Simulation summary

Within HSE06-D3(BJ) on r2SCAN+rVV10 geometries, a 6-layer stack of BN in Ab Bc Ab Ca Ab Bc stacking (sites lettered from the bottom, anions in capitals) (remark: not checked against measurements) is found to have a potential step (top vacuum minus bottom vacuum) of 108.6 mV and an OOP 2D polarization (positive when pointing up) of 0.962 pC/m.
Within optB86b-vdW, monolayer PtSSe on monolayer PtSe₂, Se-Pt-S from the bottom, in AbC BcA stacking (atomic planes listed from the bottom, A/B/C for anions, layers strained to share one in-plane unit cell) (remark: not checked against measurements) is found to have a potential step (top vacuum minus bottom vacuum) of -702.6 mV, a rigid-layer shear mode frequency of 12.4 cm⁻¹ and an interlayer breathing mode frequency in the rigid-layer approximation of 26.8 cm⁻¹.
Within HSE06-D3(BJ) on r2SCAN+rVV10 geometries, a bilayer of α-In2Se3-type In2Te3 (fourfold side down) in AbBcA BcCaB stacking (sites lettered from the bottom, anions in capitals) (remark: not checked against measurements; a layer's own planes slip at some shifts, so it may keep its form only by symmetry) is found to have a potential step (top vacuum minus bottom vacuum) of -1975.2 mV.
a bilayer of GaSe-type GaInS2 (S-In-Ga-S from the bottom) on GaSe in AbbA AbbA stacking (atomic planes listed from the bottom, A/B/C for anions, layers strained to share one in-plane unit cell) was studied in rev-vdW-DF2 (remark: not checked against measurements), where its potential step (top vacuum minus bottom vacuum) equals 239.1 mV.
a bilayer of ZrSSe (S-Zr-Se from the bottom) in AbC AcB stacking (anion positions in capital letters, lowest atomic plane first) was studied in r2SCAN+rVV10 (remark: not checked against measurements), where its potential step (top vacuum minus bottom vacuum) equals -88.5 mV and its sheet density of electrons donated by the lower layer to the upper layer equals -0.93 ×10¹² cm⁻².
Within optB86b-vdW, a parallel bilayer of CdI2-type ZnBr2 on SnS2 midway between AbC AbC and AbC BcA stacking (atomic planes listed from the bottom, A/B/C for anions, layers strained to share one in-plane unit cell) (remark: not checked against measurements) is found to have a potential step (top vacuum minus bottom vacuum) of 99.2 mV.
a ZrSe₂-supported ZrSSe layer (Se-Zr-S bottom to top) in AbC AbC registry (atomic planes listed from the bottom, A/B/C for anions, layers strained to share one in-plane unit cell) was studied in optB86b-vdW (remark: not checked against measurements), where its potential step (top vacuum minus bottom vacuum) equals 45.8 mV, its rigid-layer shear mode frequency equals 19.6 cm⁻¹ and its interlayer breathing mode frequency in the rigid-layer approximation equals 35.4 cm⁻¹.
Within rev-vdW-DF2, a bilayer of H-MoSTe (S-Mo-Te from the bottom) in AbA CaC stacking (anion positions in capital letters, lowest atomic plane first) (remark: not checked against measurements; rough, as the gap is nearly or fully closed) is found to have a potential step (top vacuum minus bottom vacuum) of 2558.3 mV, a rigid-layer shear mode frequency of 15.1 cm⁻¹ and an interlayer breathing mode frequency in the rigid-layer approximation of 29.8 cm⁻¹.